Simulation summary

According to vdW-DF3-opt2, Sc2Se2Te (space group Immm) has a calculated electronic band gap of 0.45 eV. According to r2SCAN+rVV10, monoclinic MnCoNi2Te8 (space group C2/m) (remark: not the ground state) has an atomic volume of 23.6 Å^3/atom.